DFT results

formula; system; functional; shortest distance from the molecule's H to the surface's W [Å]; height of the precursor's Hf above the undisturbed layer's top heavy atom [Å]; net Bader charge of the adsorbed molecule [e]
clean (110) surface of tungsten; "(cyclopentadienyl)tris(dimethylamido)hafnium adsorbed on a full inhibitor layer of 1,3-dimethylimidazol-2-ylidene (bound by IMe → C5H7N2* + ½ H2; 3.4 per nm²), less one molecule per cell,, in-plane cell area 1.48 nm²"; r2SCAN+rVV10; 2.80; 1.3; -0.07